Simulation summary

- ZnF2 (110) surface, ligand transfer F* + Hacac → acac* + HF, which hands acac to a top Zn atom (originally bonded to 5 F), 1.65 nm² surface cell: r²SCAN+rVV10 (remark: the product has a lower form) d_O-Zn (new bond, product) 1.93 angstrom
- amorphous GaZnO_x (Ga/Zn = 5/1), O atom (neighbours Ga at 1.84 Å (which has 4 O), Ga at 1.89 Å (4 O), Ga at 1.92 Å (4 O); 2.33 Å from the defect) at an O vacancy (charge +2; the missing O was bonded to 3 Ga; nearest metals Ga at 1.9 Å, Ga at 2.2 Å, Ga at 2.3 Å, Ga at 3.0 Å and Ga at 3.5 Å): r2SCAN (remark: such values missed their lab check; a learned potential made the glass) C_Q(¹⁷O) 6.39 MHz, η_Q 0.54
- bilayer of BiTeBr (Br-Bi-Te from the bottom) on BiTeBr (Te-Bi-Br from the bottom) sliding from AbC AbC to AbC BcA stacking, stacking notation starts at the bottom, capitals mark anions: r²SCAN+rVV10 (remark: not checked against measurements) lattice constant (fixed at the monolayer value) 4.276 angstrom, magnitude of the electrostatic potential step across a lone BiTeBr layer on this lattice 0.798 V, interlayer binding energy (in AbC BcA stacking) 11.84 meV/Å², barrier to interlayer sliding from the AbC BcA stacking order 19.31 meV per unit cell, sliding barrier per area (out of AbC BcA stacking) 1.219 meV/Å², sliding barrier out of AbC AbC stacking 17.93 meV per unit cell
- the reaction HCOOH* + Cl* → HCOO* + HCl* on Mo(321) precovered with 7.2 Cl per nm², 1.11 nm² cell: RPBE//rev-vdW-DF2 (remark: the barrier may be too high, as the path starts above the reactants' lowest state; the layer rearranges into a higher form than its reference, and a lower one may exist; it binds differently on the clean surface) coverage-induced shift of the transition-state energy from its clean-surface value, both relative to the gas phase 2.39 eV
- ordered Mg0.75Cd0.25Te (P-43m, #215), substitutional ruthenium impurity at the cadmium site, ordered alloy: r²SCAN+rVV10 with HSE06 band edges E_ZPL (hole capture, initial charge -1) 1.84 eV, E_rel (h⁺ capture at q = -1) 0.16 eV, PL band width W(300 K) for hole capture by the -1 state 0.21 eV
- gas-phase reaction (MeCp)PtMe3 + PH3 → Pt(CH3)3(PH2) + MeCpH, MeCpH: 1-methylcyclopentadiene: transition-state theory with Eckart tunneling on ωB97M-V//ωB97X-D3(BJ) (remark: this method missed its lab check on rates) log10(k_∞/cm³ molecule⁻¹ s⁻¹) at 100 °C -28.6, log10(k_∞/cm³ molecule⁻¹ s⁻¹) at 200 °C -25.5, log10(k_∞/cm³ molecule⁻¹ s⁻¹) at 300 °C -23.4, log10(k_∞/cm³ molecule⁻¹ s⁻¹) at 400 °C -21.9
- ordered Hf0.5Zr0.5O2 (Pc, #7), substitutional strontium impurity at the hafnium site, polar orthorhombic phase, Hf and Zr in alternate (001) planes, charge 0, atom: Sr with 8 O at 2.34 to 2.88 Å, part of the defect: r²SCAN ΔSCF (remark: such values missed their lab check, which had only other elements) Sr 3d core-level shift with respect to Sr_Hf in the -2 charge state 1.26 eV, Sr 3d initial-state CLS vs. Sr_Hf (q = -2) 1.24 eV, final-state contribution to the Sr 3d core-level shift relative to Sr on the Hf site in charge state -2 0.02 eV
- reaction of HfFI3 with HI to form HfI4 and HF in the gas phase: ωB97X-D3(BJ) reacting Hf-F bond length in reactant 1 1.88 angstrom, Hf–F Mayer bond order in the first reactant (reacting bond) 1.08, atomic charge of Hf in the first reactant from Hirshfeld population analysis 0.55 e, r(H-I) for the reacting bond of reactant 2 1.61 angstrom, Mayer's bond order for the reacting hydrogen-iodine bond in the second-listed reactant 0.99
- amorphous SiO2 bearing F, in a rearranged configuration, one impact of a neutral 5 eV F atom, 0 K slab, normal-incidence trajectory whose line lies 0.56 Å from F 1.4 Å under the top and 0.92 Å from Si 2.3 Å under the top, taken at the projectile's force maximum: RPBE on r²SCAN geometries (remark: not checked against measurements; one trajectory, not a mean; a learned potential made the glass) system potential energy measured from that of the unperturbed target and the free projectile 2.40 eV
- heavily selenium-doped BP (F-43m, 1.3×10²¹ dopant atoms/cm³ on 3.12% of the phosphorus sites), periodic dopants in the neutral charge state, lattice vectors of the r2SCAN-relaxed undoped host, spin-orbit effects omitted: r2SCAN (remark: not checked against measurements) E_F − E_C (rigid-band approximation, undoped host at the same electron concentration) 0.304 eV, electronic density of states at E_F from the undoped band structure, rigidly filled with the same number of conduction electrons 6.9e+21 per eV per cm³
- cyclo-CCHCH2CH2CHCHCH2CH adsorbed on Pt(111): RPBE//rev-vdW-DF2 (remark: the same calculation in rev-vdW-DF2 missed its lab check) ΔE_f [CH4(g)/H2(g) reference] 9.78 eV
- transition state of the gas-phase ligand exchange MoO2(acac)2 + BCl3 → MoO2(acac)Cl + BCl2OC(CH3)(CHC(CH3)(O)), singlet path; acac: acetylacetonate: ωB97X-D3(BJ) forming B–O bond length 1.37 angstrom, forming-bond B-O Mayer BO 1.26
- interstitial Cl in amorphous In-Ga-Zn oxide (In:Ga:Zn = 1:1:2): HISS (remark: a learned potential made the glass; not checked against measurements; a lower hop is often missed; one hop doesn't show how mobile it is) σ(E_m,min) over sites, Cl single hop, q = -1 0.65 eV
- reaction Ir(EtCp)(chd)* → Ir(chd)* + (EtCp)* on Ir(111) precovered with 5.6 NH per nm², 1.61 nm² cell, chd: 1,3-cyclohexadiene: RPBE//rev-vdW-DF2 (remark: the layer rearranges into a lower form than its reference; counts from the reactant's rearranged layer; the top may be too high, as its layer is in a higher form than the reactant's; the search may have missed a lower arrangement of the layer; the path may rise further; only an estimate, as no saddle converged; the reactant is unbound in this method, so this means little) forward barrier E_a,fwd, referenced to the adsorbed reactant 1.99 eV
- *Hf(NH)Br3 → *HfNBr3 + *H on the Hf/N-terminated HfN(100) facet: harmonic transition-state theory on optB88-vdW//rev-vdW-DF2 (remark: the same calculation in rev-vdW-DF2 missed its lab check on barriers) log10 of the forward rate constant in s⁻¹ at 200 °C -4.8, log10 of the forward rate constant in s⁻¹ at 300 °C -1.7, log10 of the forward rate constant in s⁻¹ at 400 °C 0.4, log10 of the backward rate constant in site⁻¹ s⁻¹ at 300 °C and unit coverages -0.5
- niobium mononitride (P-6m2, #187), iridium diffusion via vacancies, on the Nb sublattice, in a pair with one Nb vacancy: r2SCAN (remark: this method missed its lab check) activation energy for diffusion with a frozen-in vacancy concentration 1.86 eV
- W substituting for Zn, with H added, near the a-HfO2/a-InGaZn4O7 interface, d_int = 2.7 Å (in a-InGaZn4O7, from interface #1): r2SCAN (remark: one site in one model; shallow levels aren't counted; includes a wider rearrangement of the stack; its depth differs with its charge) stable charge q between the valence and conduction band edges of a-InGaZn4O7 5 e
- amorphous InGaO_x (In/Ga = 3/1), In atom (bonded to 5 O; 3.28 Å from the defect) at an O vacancy holding one H (charge +1; as H on metal; the missing O was bonded to 4 In; nearest metals In at 2.0 Å, In at 2.2 Å, In at 2.4 Å, In at 2.6 Å and In at 3.3 Å): LAK on r²SCAN geometries (remark: such values missed their lab check, which had only other elements; a learned potential made the glass) QCC C_Q for In-115 -289 MHz
- silicon carbide (F-43m, #216), compressive loading in the [110] direction, uniaxial stress state: r2SCAN (remark: on a k-mesh that may miss the band edges; past the first instability in r2SCAN) theoretical bandgap under a compressive strain of 14% 0.00 eV, theoretical bandgap under a compressive strain of 16% 0.00 eV, theoretical bandgap under a compressive strain of 18% 0.00 eV, theoretical bandgap under a compressive strain of 20% 0.00 eV, theoretical bandgap under a compressive strain of 20.8% 0.00 eV, theoretical bandgap under a compressive strain of 22% 0.00 eV
- B1 magnesia, lithium–vacancy defect pair (Li_Mg–V_Mg), charge 0, spin 1/2, about C2v symmetry, nucleus: O with 1 O at 1.33 Å, 1 Li at 2.07 Å and 2 Mg at 2.32 Å, with the most spin, mean of 2 alike: HSE06 ¹⁷O principal hyperfine coupling constant (smallest in magnitude) 35.9 MHz, ¹⁷O HFC principal value A_ii (second largest in magnitude) 38.7 MHz, largest-magnitude principal value of the ¹⁷O hyperfine tensor -213 MHz, core correction A_1c to the ¹⁷O Fermi-contact hyperfine coupling 68.4 MHz
- Li/P co-substituted GaN in the layered hexagonal phase, kept flat, with cation-site fractions of 4.17% and 4.17%, respectively, fully relaxed, single Ga44Li2P2N48 SQS: r²SCAN+rVV10 (remark: not checked against measurements) ΔE relative to wurtzite 457.8 meV per formula unit
- clean, 2×1-reconstructed (001) face of silicon, gain peak (mostly the Si-H stretch of SiH bonded to three Si) in the infrared difference spectrum (after less before, reacting groups only, field normal to the surface, 20 cm-1 line width) of the step SiH4(g) → SiH3* + H* (at neighbouring atoms of two dimers in one row (bare Si and bare Ge)), cell area 2.4 nm²: r²SCAN+rVV10 (remark: not checked against measurements; the product may have lower forms) IR intensity gain per cell, expressed as a single line of equal peak height 11 km/mol
- Sr-site-substituted SrHfO3 in the perovskite structure (1 Zn per 8 f.u.), relaxed to zero stress, space group Pm, pseudocubic lattice a ≤ b ≤ c: PBEsol on r²SCAN+rVV10 geometries (remark: this method missed its lab check) ε_∞ along a 4.52, high-frequency relative permittivity ε_∞ in the b direction 4.42, c-axis electronic dielectric constant 4.45
- bare WC(0001), ending in W, ordered monolayer of the carboxylic acid C9H18O2 (R-COOH → RCOO* + ½ H2, R = octyl): r²SCAN+rVV10 on rev-vdW-DF2 geometries (remark: not checked against measurements; a small difference, which magnifies errors; at one density or more, a carboxylate has bent over, and binds through its carbon too) ΔE_rxn per additional molecule for a coverage change from 3.90 to 4.55 nm⁻² (exothermic if negative) -3.1 eV, ΔE_rxn per additional molecule for a coverage change from 4.55 to 5.47 nm⁻² (exothermic if negative) -2.9 eV
- gas-phase dissociation Mo(CO)5(thf)⁻ (in loosely held pieces) → Mo(CO)5⁻ + THF, thf: tetrahydrofuran: ωB97M-V//ωB97X-D3(BJ) (remark: not checked against measurements) 0 K dissociation energy 0.26 eV
- amorphous Ta2O5 with 4.7 OH per nm², O atom (in C7H12NOZr; bonded to H and Zr; accepting an H bond from O) of the adsorbed product of the step O-Zr(C5H5)(NMe2)2* + H2O → O-Zr(C5H5)(NMe2)(OH)* + HNMe2 (earlier: ZrCp(NMe2)3 binds at O-H and loses NMe2 as HNMe2), coverage 0.79 per nm²: HSE06 ΔSCF on r²SCAN+rVV10 geometries (remark: its lab check passed, but had no case like this; one small patch, and a learned potential made the glass; the surface is metastable, as it has a lower form; the product may have lower forms) E_B(O 1s) (adsorbate-free surface E_vac = 0, calibrated to one experimental line) 536.47 eV, ΔBE(O 1s) vs. the substrate peak 1.16 eV
- gaseous ZnEt(OtBu), name: (tert-butoxo)(ethyl)zinc: binary-encounter-Bethe (BEB) theory on G0W0 levels//ωB97X-D3(BJ) (remark: this method missed its lab check) peak electron-impact TICS 22.2 Å²
- MgZnO2 (Pmc21) with Si on 3.12% of the Mg sites (6.6×10²⁰ cm⁻³), ordered alloy, periodic array of neutral dopants, at the undoped r2SCAN lattice, no spin-orbit coupling: TASK on r²SCAN geometries (remark: not checked against measurements) host-core-aligned shift of the valence band maximum (VBM) with doping -0.003 eV, fraction of spectral weight preserved at the valence band edge 90 %, Si share of the VB edge 0.0 %, change in CBM energy due to doping, with the host atom cores as reference -0.185 eV, CBM spectral weight 97 %, silicon character of the conduction band edge 0.8 %
- β-Si3N4(0001) with 6.0 NH2 and 6.0 NH per nm², band of the antisymmetric N-H stretch of weakly hydrogen-bonded NH2 bonded to Si (one mode per cell) at the reacting site before the step N-H* + B2H6 → N-B2H5* + H2, 1.5 nm² cell: r²SCAN+rVV10 mean internuclear distance r of the bonds taking part in the stretch 1.011 angstrom, Cartesian spring constant between the bonded atoms along the internuclear axis 41.9 eV/Å², H···N hydrogen bond distance 2.24 angstrom
- AlOs (Pm-3m, #221), palladium diffusion via vacancies, on the Al sublattice, in a pair with one Al vacancy: PBEsol on r²SCAN geometries (remark: not checked against measurements; a lower, disordered structure isn't counted; an upper bound; activation energies built on it missed their lab check) 3D migration barrier 4.14 eV, E_saddle,max (solute hops) − E_min (solute–vacancy pair) 1.28 eV
- attack of HF2⁻, accompanied by NH4⁺, that cleaves the Ge–Si bond of GeH(OH)2-SiH3 (a molecular model of SiGe) in water, associative mechanism, 3 additional explicit waters, preformed etchant complex at 1 mol/L: ωB97M-V/C-PCM//B3LYP-D4 (remark: this method missed its lab check; ωB97M-V's barriers for Ge and SiGe are far above those from measured etch rates) Δ‡G at 25 °C (greatest increase from the reactants or any preceding local minimum) 152.4 kJ/mol, common logarithm of the transition-state theory (TST) rate per bond per second with 1 molar pre-associated etchant at 25 °C -13.9
- amorphous InZnO_x (In/Zn = 2/1), Zn atom (neighbours O at 1.91, 1.97, 2.04 and 2.06 Å; nearest metal Zn at 2.89 Å; 3.25 Å from the defect) at interstitial H (charge +1; as a hydroxyl; nearest metals Zn at 2.4 Å, In at 2.6 Å, In at 2.8 Å, In at 2.9 Å and In at 3.0 Å): r²SCAN ΔSCF (remark: not checked against measurements; a learned potential made the glass; the structure isn't a minimum in HSE06; without the cell's charged background, about 0.2 eV higher per unit of positive charge) Zn 2p chemical shift in binding energy, referenced to the average of all Zn sites in the defect-free film 0.55 eV